Within rev-vdW-DF2, ZnAs2Te (R3m, #160) (+1% biaxial strain parallel to (0001), zero out-of-plane strain) is found to have a calculated band gap of 0.43 eV.
Within MS-B86bl, W2Ru5Ni (Amm2) (+2% biaxial strain in the (001) plane) (remark: doubtful: the average over energy may be far from the value at the Fermi level itself, and can even change the other way) is found to have a density of states within about 0.2 eV of the Fermi level of 0.690 states/eV per atom.
ordered Ta1.5Nb0.5WAg (Pmm2, #25) (external pressure of 3 GPa) was studied in DFT-r2SCAN, where its density of states within about 0.2 eV of the Fermi level equals 0.794 states/eV per atom.
Within r²SCAN+SOC, MnC18N5H16O4 (P-1, #2) is found to have a magnetic moment of 0.09 μB/atom.
Within DFT-r2SCAN, Cu6Fe2SnS8 (P-4m2, #115) (-1.5% isotropic strain within the (001) plane) (remark: not the ground state) is found to have a strain normal to the (001) plane of 1.776 %.
Within DFT-HSE06, CrRu2Rh6 (C2/m, #12) (-1.2% isotropic strain within the (001) plane) is found to have a density of states within about 0.2 eV of the Fermi level of 0.737 states/eV per atom, an energy relative to the unstrained cell of 7.677 meV/atom and a mean in-plane stress, positive in tension of -8.116 GPa.
Within PBEsol+D3, BaMgSbH (P4/nmm, #129) is found to have a hole mass (harmonic mean over directions) of 0.331 m_e, a shear modulus (Hill average) of 26.59 GPa, a Young's modulus (Hill average) of 64.19 GPa, an elastic constant C11 of 89.73 GPa and an elastic constant C12 of 17.37 GPa.
Sc6MnTeSe (P-62m, #189) was studied in DFT-PBEsol, where its volume equals 20.0 Å³/atom.